First-principles data

AlH2 adsorbed on Al/Co-terminated CoAl(110) | RPBE//rev-vdW-DF2 (remark: the same calculation in rev-vdW-DF2 missed its lab check) | E_form (ref. Al(s), H2(g)): -1.37 eV
Ru(chd)(CO)3 adsorbed on Al-terminated RuAl(100), chd: 1,3-cyclohexadiene | rev-vdW-DF2 (remark: this method missed its lab check on binding energies; an adsorbed state has a lower form, perhaps behind a barrier) | Gibbs adsorption energy within the harmonic approximation at 200 °C and 10 Pa: 0.27 eV | Gibbs adsorption energy within the harmonic approximation at 300 °C and 10 Pa: 0.59 eV | Gibbs adsorption energy within the harmonic approximation at 400 °C and 10 Pa: 0.90 eV
an isolated pair of neutral Ni and Xe atoms, lowest electronic state found, relative to the separate atoms | scalar-relativistic Hartree-Fock (remark: not checked against measurements) | interatomic potential at 0.3 Å: 9225.3 eV | interatomic potential at 0.35 Å: 6204.4 eV | interatomic potential at 0.4 Å: 4362.3 eV | interatomic potential at 0.45 Å: 3101.0 eV | interatomic potential at 0.5 Å: 2209.8 eV | interatomic potential at 0.6 Å: 1203.8 eV
H-covered 3C-SiC(001)-2×1, band of the bend of SiH bonded to two C and Si (the lower in wavenumber of 2 such; one mode per cell) at the reacting site after the step CH3(g) + H* → CH4(g) (at a surface Si atom), slab model with a cell area of 1.5 nm² | rev-vdW-DF2 (remark: the product may have lower forms; less sure, as it couples to atoms that were held) | harmonic vibrational wavenumber ν̃: 615 1/cm